Compound & Space group & System & Theory & Remark & Result \\
\hline
CsInVCl6 (11-20) surface & No. 149 & 13.0 Å film & DFT-LDA & not the ground state & CBM depth below vacuum 4.25 eV \\
La2AgF8 (010) surface & No. 12 & 16.9 Å film & hybrid DFT (HSE06) & - & density of states N(E) averaged over approximately E_F ± 0.2 eV 0.409 states/eV per atom \\
La2AuCu & Pmn21 & - & SevenNet-l3i5 (machine-learned potential) & without LO-TO splitting & highest Γ-point phonon frequency 110 1/cm \\
Sn2S3Te & - & 2D slab & TM & - & calculated largest E_g near the Fermi energy 0.796 eV; calculated E_gap (HOMO-LUMO) 0.796 eV \\
FePdNi4 (110) surface & No. 12 & 6.4 Å film & DFT-LDA & - & density of states N(E) averaged over approximately E_F ± 0.2 eV 1.286 states/eV per atom; spin polarisation in the vicinity of the Fermi level -73.86 %; maximum local spin moment 2.926 μ_B \\
PtSbAs & P21/c & (100) surface, 12.5 Å film & DFT (r2SCAN) & - & mean NN distance 2.505 Å; slab thickness d between the centres of the outermost atoms 10.57 Å; shortest interatomic distance 2.398 Å \\
MgCd3S3Se & No. 47 & - & DFT (PBEsol) & - & v_L (polycrystal) 4.850 km s⁻¹; S-wave velocity of the polycrystalline material 2.636 km s⁻¹; Debye temperature from elastic wave velocities 323.1 K \\
In2AlPAs2 & No. 156 & Al-site Hg (next to 1 As and 3 P), 1 in 8 & rVV10 & - & calculated E_gap (HOMO-LUMO) 0.000 eV \\
Sc5S7 & No. 12 & S-site Se (site 4 of 4), 1 in 21 & vdW-DF-cx & doubtful: it includes the strain energy of another functional's geometry & substitution energy 0.73 eV \\
NaLi4NBr2 & R-3m & (11-20) surface, 5.7 Å film & DFT (PBEsol) & - & ionisation energy 3.37 eV \\
Cd2Zn3S2Se3 & No. 44 & Zn-site In (next to 2 S and 2 Se), 1 in 9 & r2SCAN+D4 & doubtful: the moment doesn't fit the electron count, so bands are partly filled on this k-mesh & total spin moment m_s of the cell 0.873 μ_B; maximum local spin moment 0.211 μ_B \\
orthorhombic BeSiN2 & Pna21 & (010) surface, 8.6 Å film & hybrid DFT (HSE06) & - & ionisation energy 7.15 eV \\